formula  space group  system  method  remark  effective formation energy (stoichiometric crystal at 300 °C) [eV]
Al1 Cu1  C2/m  copper vacancy, β = 125°  RPBE  the same calculation in r2SCAN missed its lab check on diffusion in compounds  0.33